DFT results

formula	symmetry	theory	result
AlAsO$_3$	R-3, No. 148	Boltzmann equation in r²SCAN+D4	r2SCAN BTE coherent share of κ$_{lat}$ at 300 K 0.82 %; r2SCAN BTE lattice thermal conductivity at 300 K, averaged over x, y and z 40.03 W m⁻¹ K⁻¹; r2SCAN+vdW average phonon linewidth-to-frequency ratio at 300 K 0.9 %
RbCd(SCN)3	P21/c	HSE	E$_{form}$ -0.10 eV atom⁻¹